Calculated properties

r²SCAN+rVV10 run on CsK2Au3Bi2 [P63/mmc] finished: ρ = 7.58 g/cc, E_compound − E_competing phases = 61 meV per atom, E_coh per atom = 2.77 eV/atom